Computed values

When trigonal PdNi2Sb6 [P-31m] is calculated with PBEsol+SOC, the highest phonon energy is 31 meV.
When C54 TiSi2 is calculated with r2SCAN, the highest phonon energy is 55 meV.
When CsCl-type YTl [Pm-3m] is calculated with r2SCAN, the highest phonon energy is 20 meV.
We ran r2SCAN on cubic Laves phase Pd2Sr and found that its highest phonon energy is 26 meV.
We ran r2SCAN on hexagonal SnGaCa [P63/mmc] and found that its highest phonon energy is 28 meV.
We ran PBEsol on HSE06 bands on electrons in zinc-blende BeSe [F-43m] and found that its highest phonon energy is 74 meV.
When Nb2Sn [I4/mmm] is calculated with PBEsol+SOC, the highest phonon energy is 30 meV.
We ran PBEsol+SOC on C11b CuHf2 and found that its highest phonon energy is 21 meV.
We ran r2SCAN on orthorhombic Ti2Ge3Si [C2221] and found that its highest phonon energy is 45 meV.
We ran r2SCAN on orthorhombic Au3Er [Pmmn] and found that its highest phonon energy is 17 meV.
When rhombohedral Ti4C3N [R-3m] is calculated with r2SCAN, the highest phonon energy is 92 meV.
When hexagonal In2Pd4LaSr [P-6m2] is calculated with r2SCAN, the highest phonon energy is 22 meV.
When orthorhombic AlPdEr [Pnma] is calculated with r2SCAN, the highest phonon energy is 37 meV.
We ran PBEsol on HSE06 bands+SOC on valence-band holes in 2H-SnS2 and found that its highest phonon energy is 43 meV.
We ran PBEsol on HSE06 bands+SOC on valence-band holes in cubic Cd3MgTe4 [P-43m] and found that its highest phonon energy is 32 meV.
We ran r2SCAN on Heusler GaHfNi2 and found that its highest phonon energy is 26 meV.
We ran r2SCAN on trigonal Al2Co2Si [P-3m1] and found that its highest phonon energy is 52 meV.
We ran r2SCAN on orthorhombic Ga3Zn3Zr2 [Pmmm] and found that its highest phonon energy is 32 meV.
We ran r2SCAN on orthorhombic Ti6Ge5 [Ibam] and found that its highest phonon energy is 47 meV.
We ran r2SCAN on orthorhombic Sc3GeSe2 [Immm] and found that its highest phonon energy is 32 meV.
We ran r2SCAN on CuSi [Immm] and found that its highest phonon energy is 52 meV.
We ran r2SCAN on cubic Al4ZrHf [F-43m] and found that its highest phonon energy is 61 meV.
We ran r2SCAN on Zr2InC MAX phase [P63/mmc] and found that its highest phonon energy is 72 meV.
When monoclinic Ru2La5 [C2/c] is calculated with r2SCAN, the highest phonon energy is 18 meV.